First-principles data

rev-vdW-DF2 gives neutral V_{S} (next to 1 Hg and 3 Zn) in CdHg2Zn3S6 (P3m1, No. 156) (48-atom supercell, referenced to the pure elements) (remark: doubtful: it includes the strain energy of another functional's geometry) a formation energy E_f of 1.86 eV.
SevenNet-0 (machine-learned potential) gives a neutral Ni-on-Ta antisite in TaCo2Ni (P4/mmm) (32-atom cell, from the pure elements) a formation energy E_f of 1.48 eV.
DFT-LDA gives neutral Sb_{Ga} (site 4 of 6) in Ga6AlSb7 (Cm, No. 8) (42-atom supercell, referenced to the pure elements) (remark: doubtful: it includes the strain energy of another functional's geometry) a formation energy E_f of 1.63 eV.
HSE06 hybrid DFT predicts that neutral V_{Sc} (14-fold site) in Sc4Zn3Al (R-3m, No. 166) (32-atom supercell, referenced to the pure elements) (remark: doubtful: it includes the strain energy of another functional's geometry) has a formation energy E_f of 2.34 eV.